Computed values

RPBE on rescaled r²SCAN geometries run on Mo (Im-3m), decohesion at a (100) layer of platinum atoms substituting for molybdenum, 2.52 Pt per nm² or 1 per 4 primitive cells of the plane, neutral cell, cut between atomic planes 1.58 Å apart (remark: not checked against measurements; may be of another magnetic state) finished: relaxed W_sep (total for the two surfaces) = 5.09 J/m²
RPBE on rescaled r²SCAN geometries run on Ru (P63/mmc), decohesion at a (0001) layer of selenium atoms substituting for ruthenium, 3.95 Se per nm² or 1 per 4 primitive cells of the plane, neutral cell, cut between atomic planes 2.13 Å apart (remark: not checked against measurements) finished: relaxed W_sep (total for the two surfaces) = 3.19 J/m²
r²SCAN on rescaled PBEsol geometries run on Co (P63/mmc), decohesion at a (0001) layer of platinum atoms substituting for cobalt, 4.78 Pt per nm² or 1 per 4 primitive cells of the plane, neutral cell, cut between atomic planes 1.98 Å apart (remark: not checked against measurements) finished: relaxed W_sep (total for the two surfaces) = 3.94 J/m²
r²SCAN+rVV10 on r²SCAN geometries run on strontium oxide SrO (Fm-3m), cleavage along the (110) plane, cut between atomic planes 1.82 Å apart, with Sr and O outermost on both sides (remark: not checked against measurements) finished: relaxed W_sep (1×1 cell, total for the two surfaces) = 2.93 J/m², rigid W_sep (both faces together, unrelaxed) = 3.31 J/m², peak cohesive stress in unrelaxed cleavage, approximated by the stress at r2SCAN's peak-stress opening = 17.7 GPa
DFT-r2SCAN run on Cu (Fm-3m), decohesion at a (100) layer of titanium atoms substituting for copper, 3.92 Ti per nm² or 1 per 4 primitive cells of the plane, neutral cell, cut between atomic planes 1.79 Å apart (remark: not checked against measurements) finished: relaxed W_sep (total for the two surfaces) = 3.52 J/m²
RPBE on rescaled r²SCAN geometries run on Rh (Fm-3m), cleavage through a sheet of Pd on Rh sites in the (111) plane, 4.0 Pd per nm² or 1 per 4 primitive cells of the plane, neutral cell, cut between atomic planes 2.19 Å apart (remark: not checked against measurements; may be of another magnetic state) finished: relaxed W_sep (total for the two surfaces) = 3.37 J/m²
r²SCAN+rVV10 on r²SCAN geometries run on BaTiO3 (P4mm), cleavage on the (110) plane, tetragonal perovskite structure, a cut that shares one atomic plane's atoms between the two sides, with O outermost on both sides, reconstructed in a cell of 6.96 × 6.96 Å at 107° (remark: not checked against measurements; in r2SCAN the structure is unstable, or nearly so, even before it's strained; may depend on the slab's thickness) finished: Griffith work of fracture after relaxation (both fracture surfaces together, lowest-energy structure identified by r2SCAN) = 2.79 J/m²
PBEsol on rescaled r²SCAN geometries run on zirconium oxide ZrO2 (P42/nmc), cleavage along the (001) plane, tetragonal structure, cut between atomic planes 0.56 Å apart, with O outermost on both sides, reconstructed in a cell of 3.60 × 7.20 Å (remark: not checked against measurements) finished: Griffith work of fracture after relaxation (both fracture surfaces together, lowest-energy structure identified by r2SCAN) = 2.65 J/m²
r²SCAN+rVV10 on r²SCAN geometries run on BN (F-43m), cleavage along the (110) plane, cut between atomic planes 1.28 Å apart, with B and N outermost on both sides, reconstructed in a cell of 2.55 × 7.22 Å (remark: not checked against measurements) finished: Griffith work of fracture after relaxation (both fracture surfaces together, lowest-energy structure identified by r2SCAN) = 6.28 J/m²
RPBE on rescaled r²SCAN geometries run on vanadium carbide VC (Fm-3m), cleavage along the (110) plane, with a stepped cut in a cell of 4.14 × 5.86 Å (remark: not checked against measurements; the slab has begun to turn into another phase) finished: Griffith work of fracture after relaxation (both fracture surfaces together, lowest-energy structure identified by r2SCAN) = 3.57 J/m²